Computed values

Within the study of adsorption in HSE06+D4 (starting from r2SCAN's structures), TaNbO4(001) surface (space group C2/m) is found to have a HSE06-D4 adsorption energy of CO of -1.03 eV.
Within the study of adsorption in HSE06+D4 (starting from r2SCAN's structures), the (001) surface of Hf4C3 (space group C2/c) is found to have a HSE06-D4 adsorption energy of CO of -3.48 eV.
Within the study of adsorption in HSE06+D4 (starting from r2SCAN+rVV10's structures), Ba4P2O(131) surface (space group Cmce) is found to have a HSE06-D4 adsorption energy of CO of -1.08 eV.
InSbTe3(11-20) surface (space group R3m) was studied in the study of adsorption in HSE06+D4 (starting from r2SCAN+rVV10's structures), where its HSE06-D4 adsorption energy of CO equals -0.23 eV.
Ba3In2O6(001) surface (space group I4/mmm) was studied in the study of adsorption in HSE06+D4 (starting from r2SCAN+rVV10's structures), where its HSE06-D4 adsorption energy of CO equals -0.49 eV.
Within the study of adsorption in HSE06+D4 (starting from r2SCAN's structures), tetragonal Cu2CdGeSe4(001) surface is found to have a HSE06-D4 adsorption energy of CO of -0.54 eV.
Within the study of adsorption in HSE06+D4 (starting from r2SCAN+rVV10's structures), CuNi(CN)4(001) surface (space group Cmcm) is found to have a HSE06-D4 adsorption energy of CO of -0.17 eV.
The (30-1) surface of Cd2Ge2AsP3 (space group C2) (slab: large) was studied in the study of adsorption in HSE06+D4 (starting from r2SCAN's structures), where its HSE06-D4 adsorption energy of CO equals -0.61 eV.
Within the study of adsorption in HSE06+D4 (starting from r2SCAN's structures), Ti3Ta2C4(001) surface (space group C2/m) is found to have a HSE06-D4 adsorption energy of CO of -2.10 eV.
Within the study of adsorption in HSE06+D4 (starting from r2SCAN+rVV10's structures), InVCl3(0001) surface (space group R-3) is found to have a HSE06-D4 adsorption energy of CO of -0.15 eV.
Within the study of adsorption in HSE06+D4 (starting from r2SCAN+U's structures), the (010) surface of GaAs3O6 (space group Cmc21) is found to have a HSE06-D4 adsorption energy of CO of -0.18 eV.
Within the study of adsorption in HSE06+D4 (starting from r2SCAN+rVV10's structures), stibnite Sb2S3(100) surface (slab: large) is found to have a HSE06-D4 adsorption energy of CO of -0.01 eV.
Within the study of adsorption in HSE06+D4 (starting from r2SCAN's structures), Hf3SiC2(10-10) surface (space group P6_3/mmc) is found to have a HSE06-D4 adsorption energy of CO of -1.68 eV.
Within the study of adsorption in HSE06+D4 (starting from r2SCAN's structures), the (001) surface of stannite Cu2HgGeS4 (space group I-42m) is found to have a HSE06-D4 adsorption energy of CO of -0.55 eV.
Within the study of adsorption in HSE06+D4 (starting from r2SCAN's structures), LaMg2ZnP3(10-10) surface (space group P6_3/mmc) is found to have a HSE06-D4 adsorption energy of CO of -0.47 eV.
YPS4(101) surface (space group I4_1/acd) was studied in the study of adsorption in HSE06+D4 (starting from r2SCAN+rVV10's structures), where its HSE06-D4 adsorption energy of CO equals -0.60 eV.
Within the study of adsorption in HSE06+D4 (starting from r2SCAN+rVV10's structures), Ag2HgSnTe4(001) surface (space group I-42m) is found to have a HSE06-D4 adsorption energy of CO of -0.17 eV.
Within the study of adsorption in HSE06+D4 (starting from r2SCAN's structures), Rh3Bi2S2(010) surface (space group C2/m) is found to have a HSE06-D4 adsorption energy of CO of -2.30 eV.
The (110) surface of KGaTe2 (space group I-42d) was studied in the study of adsorption in HSE06+D4 (starting from r2SCAN's structures), where its HSE06-D4 adsorption energy of CO equals -0.24 eV.
Hf3Ru4In(0001) surface (space group R-3m) was studied in the study of adsorption in HSE06+D4 (starting from r2SCAN's structures), where its HSE06-D4 adsorption energy of CO equals -2.58 eV.
Ag2InGaO4(10-10) surface (space group P-3m1) was studied in the study of adsorption in HSE06+D4 (starting from r2SCAN's structures), where its HSE06-D4 adsorption energy of CO equals -0.41 eV.
The (110) surface of Cu2BeSnTe4 (space group I-4) was studied in the study of adsorption in HSE06+D4 (starting from r2SCAN's structures), where its HSE06-D4 adsorption energy of CO equals -0.75 eV.
Within the study of adsorption in HSE06+D4 (starting from r2SCAN's structures), the (102) surface of LaCuOTe (space group P4/nmm) is found to have a HSE06-D4 adsorption energy of CO of -0.50 eV.
InAlP2(112) surface (space group P-4m2) was studied in the study of adsorption in HSE06+D4 (starting from r2SCAN's structures), where its HSE06-D4 adsorption energy of CO equals -0.68 eV.
Within the study of adsorption in HSE06+D4 (starting from r2SCAN+rVV10's structures), β1-K2UF6(10-11) surface is found to have a HSE06-D4 adsorption energy of CO of -0.24 eV.
Within the study of adsorption in HSE06+D4 (starting from r2SCAN+rVV10's structures), Mg2Sn2As3P(100) surface (space group C2) is found to have a HSE06-D4 adsorption energy of CO of -0.50 eV.
MoAlB MAB phase(010) surface was studied in the study of adsorption in HSE06+D4 (starting from r2SCAN's structures), where its HSE06-D4 adsorption energy of CO equals -1.94 eV.
The (100) surface of Ga4AsP3 (space group P-43m) was studied in the study of adsorption in HSE06+D4 (starting from r2SCAN's structures), where its HSE06-D4 adsorption energy of CO equals -0.44 eV.
Within the study of adsorption in HSE06+D4 (starting from r2SCAN+rVV10's structures), Ba3In2O5F2(001) surface (space group I4/mmm) is found to have a HSE06-D4 adsorption energy of CO of -0.19 eV.
CdSnGeAsP(001) surface (space group P1) was studied in the study of adsorption in HSE06+D4 (starting from r2SCAN+rVV10's structures), where its HSE06-D4 adsorption energy of CO equals -0.32 eV.
The (100) surface plane of Na2UO2(BO3) (space group Cmcm) was studied in the study of adsorption in HSE06+D4 (starting from r2SCAN's structures), where its HSE06-D4 adsorption energy of CO equals -0.47 eV.
Within the study of adsorption in HSE06+D4 (starting from r2SCAN's structures), Cu2GaAlO4(10-10) surface (space group P-3m1) is found to have a HSE06-D4 adsorption energy of CO of -0.47 eV.